Computed values

ordered Cs1.5Rb1.5Bi [P3m1, trigonal] was studied in r²SCAN+rVV10, where its computed smallest direct band-gap energy E_g,dir equals 0.36 eV and its computed band gap with SOC equals 0.00 eV.
C7H4Ag3O5P [P21/c, monoclinic] was studied in HSE06 hybrid DFT, where its computed smallest direct band-gap energy E_g,dir equals 3.17 eV and its computed band gap with SOC equals 3.11 eV.
HoCrO4 [I4122] was studied in HSE06 hybrid DFT (remark: 4f levels left out), where its computed smallest direct band-gap energy E_g,dir equals 2.33 eV.
AcFeTh2N5 [I4/mcm, tetragonal] was studied in HSE06 hybrid DFT, where its computed smallest direct band-gap energy E_g,dir equals 0.89 eV.